DFT results

At the DFT-r2SCAN level, an O atom (bonded to 1 In and 3 Zn; 3.25 Å from the defect) at interstitial H (charge -1; as a hydroxyl; nearest metals In at 2.3 Å, Zn at 2.4 Å, Zn at 2.5 Å, Zn at 2.5 Å and Zn at 2.6 Å) in indium zinc oxide (amorphous, 1 In per 5 Zn) (remark: such values missed their lab check; a learned potential made the glass; metals trap two of the electrons, and in HSE06 such forms are almost never as stable as charge +1) shows a NQCC C_Q for ¹⁷O of 2.37 MHz and an electric field gradient asymmetry parameter of 0.85.

At the DFT-r2SCAN level, an O atom (of a hydroxyl; neighbours Zn at 2.07 Å (which has 4 O), In at 2.22 Å (5 O); H at 0.998 Å; 1.0 Å from the defect) at interstitial H (charge +1; as a hydroxyl; nearest metals Zn at 2.5 Å, In at 2.6 Å, Ga at 2.7 Å, In at 2.8 Å and Zn at 2.9 Å) in amorphous In-Ga-Zn oxide (In:Ga:Zn = 1:1:4) (remark: such values missed their lab check; a learned potential made the glass) shows a NQCC C_Q for ¹⁷O of 3.76 MHz and an electric field gradient asymmetry parameter of 0.68.

According to DFT-r2SCAN, an O atom (bonded to 3 In and 1 Ga; 3.72 Å from the defect) at an O vacancy holding two H (charge +2; as one H on metal and a hydroxyl; the missing O was bonded to 2 Ga and 1 Zn; nearest metals Ga at 1.7 Å, Zn at 1.9 Å, Ga at 2.5 Å, Ga at 3.1 Å and In at 3.5 Å) in In-Ga-Zn oxide (amorphous, 1:3:2 metal atomic ratio) (remark: such values missed their lab check; a learned potential made the glass; the sign means little, as η is near 1) has a NQCC C_Q for ¹⁷O of 2.65 MHz and an electric field gradient asymmetry parameter of 0.93.

According to LAK on r2SCAN geometries, an O atom (bonded to 1 Ga and 2 Zn; 3.38 Å from the defect) at an O vacancy holding two H (charge 0; as two H on metals; the missing O was bonded to 2 Ga and 1 Zn; nearest metals Ga at 1.9 Å, Zn at 1.9 Å, Ga at 2.2 Å, Ga at 2.8 Å and In at 3.6 Å) in amorphous In-Ga-Zn oxide (In:Ga:Zn = 2:1:1) (remark: such values missed their lab check; a learned potential made the glass; includes a lasting rearrangement of the glass) has a NQCC C_Q for ¹⁷O of 4.48 MHz.

According to HSE06 on r2SCAN geometries, an O atom (of a hydroxyl; neighbours Zn at 2.07 Å (which has 4 O), In at 2.17 Å (6 O), In at 2.29 Å (6 O); H at 0.991 Å; 0.99 Å from the defect) at interstitial H (charge -1; as a hydroxyl; nearest metals In at 2.5 Å, In at 2.5 Å, In at 2.8 Å, Zn at 2.8 Å and In at 3.0 Å) in InGaZnO4 (amorphous, quench rate = 270 K/ps) (remark: such values missed their lab check; a learned potential made the glass; metals trap two of the electrons, and in HSE06 such forms are almost never as stable as charge +1) has a NQCC C_Q for ¹⁷O of -5.47 MHz and an electric field gradient asymmetry parameter of 0.26.

According to HSE06 on r2SCAN geometries, an O atom (bonded to 2 In and 1 Ga; 3.20 Å from the defect) at an O vacancy (charge 0; the missing O was bonded to 1 In and 2 Ga; nearest metals Ga at 1.5 Å, In at 1.9 Å, Ga at 2.4 Å, Ga at 2.7 Å and Ga at 3.5 Å) in indium gallium oxide (amorphous, 3 In per 1 Ga) (remark: such values missed their lab check; a learned potential made the glass) has a NQCC C_Q for ¹⁷O of -5.22 MHz.

According to DFT-r2SCAN, an O atom (bonded to 2 In and 2 Zn; 3.21 Å from the defect) at an O vacancy holding one H (charge -1; as H on metal; the missing O was bonded to 3 In and 1 Zn; nearest metals In at 1.9 Å, Zn at 2.3 Å, In at 2.3 Å, In at 2.5 Å and In at 3.7 Å) in In-Ga-Zn oxide (amorphous, 5:1:3 metal atomic ratio) (remark: such values missed their lab check; a learned potential made the glass; it may ionize in a larger cell; metals trap two of the electrons, and in HSE06 such forms are almost never as stable as charge +1) has a NQCC C_Q for ¹⁷O of 2.43 MHz and an electric field gradient asymmetry parameter of 0.64.

At the r2SCAN with semicore states level, an O atom (bonded to 3 In and 1 Zn at 1.96 to 2.32 Å) in In-Ga-Zn oxide (amorphous, 3:1:1 metal atomic ratio) (defect-free, quenched sample 3) (remark: such values missed their lab check; a learned potential made the glass) shows a NQCC C_Q for ¹⁷O of -2.09 MHz.

According to HSE06 on r2SCAN geometries, an O atom (bonded to 2 In and 2 Zn at 1.96 to 2.20 Å) in amorphous In-Ga-Zn oxide (In:Ga:Zn = 2:3:1) (defect-free, quenched sample 1) (remark: such values missed their lab check; a learned potential made the glass) has a NQCC C_Q for ¹⁷O of -2.08 MHz.

At the DFT-r2SCAN level, an O atom (bonded to 2 In and 1 Ga at 1.83 to 2.13 Å) in indium gallium oxide (amorphous, 1 In per 2 Ga) (defect-free, quenched sample 1) (remark: such values missed their lab check; a learned potential made the glass) shows a NQCC C_Q for ¹⁷O of 5.88 MHz and an electric field gradient asymmetry parameter of 0.29.

According to LAK on r2SCAN geometries, an O atom (bonded to 4 In; 3.44 Å from the defect) at an O vacancy holding one H (charge +1; as H on metal; the missing O was bonded to 3 In; nearest metals In at 1.8 Å, In at 2.1 Å, In at 3.5 Å, In at 3.6 Å and In at 3.6 Å) in amorphous In-Zn oxide (In:Zn = 2:1) (remark: such values missed their lab check; a learned potential made the glass; includes a lasting rearrangement of the glass) has a NQCC C_Q for ¹⁷O of -2.22 MHz.

According to HSE06 on r2SCAN geometries, an O atom (bonded to 2 In and 2 Zn; 2.95 Å from the defect) at an O vacancy (charge 0; the missing O was bonded to 2 In, 1 Ga and 1 Zn; nearest metals Ga at 1.6 Å, In at 1.8 Å, Zn at 2.3 Å, In at 2.7 Å and In at 3.5 Å) in In-Ga-Zn oxide (amorphous, 5:1:6 metal atomic ratio) (remark: such values missed their lab check; a learned potential made the glass) has a NQCC C_Q for ¹⁷O of 2.90 MHz.

At the LAK on r2SCAN geometries level, an O atom (bonded to 3 In and 1 Zn; 3.11 Å from the defect) at interstitial H (charge -1; as H on metal; nearest metals In at 1.9 Å, In at 2.3 Å, Zn at 2.6 Å, Zn at 2.9 Å and In at 3.2 Å) in amorphous In-Zn oxide (In:Zn = 5:1) (remark: such values missed their lab check; a learned potential made the glass; usually not the lowest form at this charge; the sign means little, as η is near 1) shows a NQCC C_Q for ¹⁷O of -1.66 MHz.

According to HSE06 on r2SCAN geometries, an O atom (bonded to 1 In and 2 Ga; 3.71 Å from the defect) at an O vacancy holding two H (charge +2; as one H on metal and a hydroxyl; the missing O was bonded to 1 In and 2 Ga; nearest metals In at 2.0 Å, Ga at 2.2 Å, Ga at 2.2 Å, Ga at 3.2 Å and In at 3.3 Å) in indium gallium oxide (amorphous, 1 In per 1 Ga) (remark: such values missed their lab check; a learned potential made the glass; the structure isn't a minimum in HSE06) has a NQCC C_Q for ¹⁷O of 4.13 MHz.

At the LAK on r2SCAN geometries level, an O atom (bonded to 1 In and 3 Zn; 2.66 Å from the defect) at an O vacancy holding one H (charge +1; as H on metal; the missing O was bonded to 2 In and 2 Zn; nearest metals In at 1.9 Å, Zn at 2.5 Å, In at 2.6 Å, Zn at 3.0 Å and Zn at 3.4 Å) in In-Ga-Zn oxide (amorphous, 1:1:2 metal atomic ratio) (remark: such values missed their lab check; a learned potential made the glass) shows a NQCC C_Q for ¹⁷O of 2.50 MHz.

At the LAK on r2SCAN geometries level, an O atom (neighbours Zn at 1.90 Å (which has 4 O), Zn at 1.97 Å (4 O), Zn at 2.00 Å (4 O), Zn at 2.09 Å (5 O); 3.06 Å from the defect) at an O vacancy holding one H (charge -1; as H on metal; the missing O was bonded to 2 Ga and 2 Zn; nearest metals Ga at 1.3 Å, Zn at 1.8 Å, Zn at 2.0 Å, Zn at 3.1 Å and Ga at 3.6 Å) in In-Ga-Zn oxide (amorphous, 1:3:6 metal atomic ratio) (remark: such values missed their lab check; a learned potential made the glass; metals trap two of the electrons, and in HSE06 such forms are almost never as stable as charge +1; includes a lasting rearrangement of the glass) shows a NQCC C_Q for ¹⁷O of 1.98 MHz and an electric field gradient asymmetry parameter of 0.15.

According to HSE06 on r2SCAN geometries, an O atom (bonded to 4 Ga; to 2 Ga and 1 Zn without the defect; 2.55 Å from the defect) at interstitial H (charge -1; as H on metal; nearest metals Zn at 1.6 Å, Ga at 2.2 Å, Ga at 2.4 Å, Ga at 2.9 Å and Ga at 3.0 Å) in gallium zinc oxide (amorphous, 1 Ga per 1 Zn) (remark: such values missed their lab check; a learned potential made the glass; usually not the lowest form at this charge; the sign means little, as η is near 1) has a NQCC C_Q for ¹⁷O of -2.29 MHz.

At the HSE06 on r2SCAN geometries level, an O atom (bonded to 3 In and 1 Zn at 1.91 to 2.29 Å) in In-Ga-Zn oxide (amorphous, 3:1:2 metal atomic ratio) (defect-free, quenched sample 3) (remark: such values missed their lab check; a learned potential made the glass) shows a NQCC C_Q for ¹⁷O of -1.69 MHz.

At the LAK on r2SCAN geometries level, an O atom (bonded to 3 In and 1 Zn; 2.80 Å from the defect) at an O vacancy holding one H (charge +1; as H on metal; the missing O was bonded to 1 In, 1 Ga and 1 Zn; nearest metals Ga at 1.9 Å, Zn at 2.3 Å, In at 2.6 Å, Zn at 3.0 Å and In at 3.5 Å) in amorphous In-Ga-Zn oxide (In:Ga:Zn = 4:2:3) (remark: such values missed their lab check; a learned potential made the glass) shows a NQCC C_Q for ¹⁷O of -2.19 MHz.

According to HSE06 on r2SCAN geometries, an O atom (bonded to 1 In and 2 Zn; 2.92 Å from the defect) at an O vacancy holding one H (charge -1; as H on metal; the missing O was bonded to 1 Ga and 3 Zn; nearest metals Zn at 1.7 Å, Zn at 1.8 Å, Zn at 2.3 Å, Ga at 2.8 Å and In at 3.5 Å) in In-Ga-Zn oxide (amorphous, 1:2:1 metal atomic ratio) (remark: such values missed their lab check; a learned potential made the glass; metals trap two of the electrons, and in HSE06 such forms are almost never as stable as charge +1) has a NQCC C_Q for ¹⁷O of 3.97 MHz.

At the r2SCAN with semicore states level, an O atom (bonded to 2 Ga and 1 Zn at 1.84 to 1.95 Å) in gallium zinc oxide (amorphous, 1 Ga per 2 Zn) (defect-free, quenched sample 1) (remark: such values missed their lab check; a learned potential made the glass) shows a NQCC C_Q for ¹⁷O of 4.86 MHz.

At the DFT-r2SCAN level, an O atom (bonded to 3 Zn at 1.88 to 1.96 Å) in indium zinc oxide (amorphous, 1 In per 3 Zn) (defect-free, quenched sample 1) (remark: such values missed their lab check; a learned potential made the glass; the sign means little, as η is near 1) shows a NQCC C_Q for ¹⁷O of -3.78 MHz and an electric field gradient asymmetry parameter of 0.97.

According to LAK on r2SCAN geometries, an O atom (bonded to 3 In; 3.48 Å from the defect) at interstitial H (charge -1; as a hydroxyl; nearest metals Zn at 2.3 Å, In at 2.5 Å, Ga at 2.6 Å, In at 2.8 Å and In at 3.4 Å) in In-Ga-Zn oxide (amorphous, 3:2:1 metal atomic ratio) (remark: such values missed their lab check; a learned potential made the glass; it may ionize in a larger cell; metals trap two of the electrons, and in HSE06 such forms are almost never as stable as charge +1) has a NQCC C_Q for ¹⁷O of 4.49 MHz.

At the DFT-r2SCAN level, an O atom (bonded to 3 Ga; 2.82 Å from the defect) at an O vacancy (charge +2; the missing O was bonded to 3 Ga and 1 Zn; nearest metals Ga at 1.9 Å, Zn at 2.4 Å, Ga at 2.4 Å, Ga at 2.5 Å and Ga at 3.2 Å) in gallium zinc oxide (amorphous, 5 Ga per 1 Zn) (remark: such values missed their lab check; a learned potential made the glass) shows a NQCC C_Q for ¹⁷O of 5.26 MHz and an electric field gradient asymmetry parameter of 0.41.

According to LAK on r2SCAN geometries, an O atom (bonded to 3 Ga; 3.52 Å from the defect) at interstitial H (charge +1; as a hydroxyl; nearest metals Ga at 2.4 Å, Ga at 2.5 Å, Ga at 2.7 Å, Ga at 3.1 Å and Ga at 3.3 Å) in amorphous Ga2O3 (remark: such values missed their lab check; a learned potential made the glass; includes a lasting rearrangement of the glass) has a NQCC C_Q for ¹⁷O of 4.93 MHz.

At the LAK on r2SCAN geometries level, an O atom (bonded to 3 In at 2.09 to 2.15 Å) (the higher in coupling of 2 such) in In2O3 (amorphous) (defect-free, quenched sample 2) (remark: such values missed their lab check; a learned potential made the glass) shows a NQCC C_Q for ¹⁷O of 4.24 MHz.